{"compound": "ordered Hf0.5Ti2.5Ge2", "space_group": "P4/m", "method": "PBEsol", "E_form [eV per atom]": -0.72}
{"compound": "nickel(IV) oxide (NiO2)", "space_group": "I41/amd", "method": "r2SCAN+rVV10", "E_form [eV per atom]": -0.69}
{"compound": "Cs2YScO4", "space_group": "P-3m1", "method": "rSCAN", "remark": "doubtful: it includes the strain energy of another functional's geometry", "E_form [eV per atom]": -2.82}
{"compound": "Zr4Ti2NbBi", "space_group": "Amm2", "method": "HSE06", "E_form [eV per atom]": -0.05}
{"compound": "ordered TiS0.5Se1.5", "space_group": "P2/m", "method": "rVV10", "E_form [eV per atom]": -1.04}
{"compound": "Al4Te2SeS", "space_group": "R3m", "method": "r2SCAN+D3(BJ)", "E_form [eV per atom]": -0.62}
{"compound": "MgSiO3 post-perovskite", "space_group": "Cmcm", "method": "AM05", "remark": "doubtful: it includes the strain energy of another functional's geometry", "E_form [eV per atom]": -2.59, "expt.": "MgSiO3 (enstatite, Pbca): formation enthalpy -1547.8 kJ/mol (298 K)"}
{"compound": "YC12", "space_group": "Fm-3m", "method": "SCAN", "remark": "doubtful: it includes the strain energy of another functional's geometry", "E_form [eV per atom]": 2.03}
{"compound": "LaPdSn2", "space_group": "Cmcm", "method": "BEEF-vdW", "remark": "doubtful: it includes the strain energy of another functional's geometry", "E_form [eV per atom]": -0.72}
{"compound": "In2STe2", "space_group": "P2/m", "method": "LDA", "E_form [eV per atom]": -0.41}
{"compound": "Pb3Te4", "space_group": "R-3m", "method": "r2SCAN+rVV10", "E_form [eV per atom]": -0.29}
{"compound": "ordered MoS0.5Se1.5", "space_group": "P3m1", "method": "r2SCAN-L", "remark": "doubtful: it includes the strain energy of another functional's geometry", "E_form [eV per atom]": -0.77}
{"compound": "Ta2WVS8", "space_group": "Imm2", "method": "LDA", "E_form [eV per atom]": -1.29}
{"compound": "InGaV2O8", "space_group": "P-1", "method": "LDA", "remark": "doubtful: it includes the strain energy of another functional's geometry", "E_form [eV per atom]": -2.39}
{"compound": "NaAuI6", "space_group": "P-1", "method": "HSE06", "E_form [eV per atom]": -0.50}
{"compound": "Fe2Pt3Pd7", "space_group": "C2/m", "method": "SOGGA", "remark": "doubtful: it includes the strain energy of another functional's geometry", "E_form [eV per atom]": -0.09}
{"compound": "BaRu2SiP", "space_group": "I4mm", "method": "PET-OMat-S (machine-learned potential)", "E_form [eV per atom]": -0.75}
{"compound": "CdSn3O4", "space_group": "P4mm", "method": "N12", "remark": "doubtful: it includes the strain energy of another functional's geometry", "E_form [eV per atom]": -1.13}
{"compound": "Sc2SnN3", "space_group": "P-3m1", "method": "PBEsol", "E_form [eV per atom]": -1.18}
{"compound": "Mg5Ag6Ga", "space_group": "Immm", "method": "r2SCAN", "E_form [eV per atom]": -0.18}
{"compound": "Ca2CrAs3", "space_group": "P-1", "method": "r2SCAN", "E_form [eV per atom]": -0.79}
{"compound": "TlSbP2S6", "space_group": "P21", "method": "HSE06", "E_form [eV per atom]": -0.35}
{"compound": "Ti2TaSiGe5", "space_group": "C2", "method": "PET-OMAD-S (machine-learned potential)", "E_form [eV per atom]": -0.48}
{"compound": "HfWTi2Si4", "space_group": "Pmm2", "method": "HSE06", "E_form [eV per atom]": -0.35}
{"compound": "HfZrPtS6", "space_group": "Cm", "method": "HSE06", "remark": "doubtful: it includes the strain energy of another functional's geometry", "E_form [eV per atom]": -1.24}
{"compound": "C2H5N3S3", "space_group": "Cc", "method": "r2SCAN+rVV10", "remark": "doubtful: it includes the strain energy of another functional's geometry", "E_form [eV per atom]": -0.02}
{"compound": "Sr3PtAl2InGe2", "space_group": "Amm2", "method": "r2SCAN", "E_form [eV per atom]": -0.68}
{"compound": "MgMnBr6", "space_group": "P312", "method": "AM05", "E_form [eV per atom]": -1.03}
{"compound": "Cr4Mn2CAs", "space_group": "P-3m1", "method": "PBEsol", "E_form [eV per atom]": 0.14}
{"compound": "NbMo3", "space_group": "Immm", "method": "PET-OMat-S (machine-learned potential)", "E_form [eV per atom]": -0.07}
{"compound": "ordered Mg0.4Cd0.6S", "space_group": "I-4m2", "method": "PBEsol+D3(BJ)", "E_form [eV per atom]": -1.07}
{"compound": "SrZn5Se6", "space_group": "C2/m", "method": "PET-OMat-S (machine-learned potential)", "E_form [eV per atom]": -0.66}